At the rVV10 level, NbWSe4 (space group Pmma) shows a formation enthalpy of -0.62 eV atom⁻¹.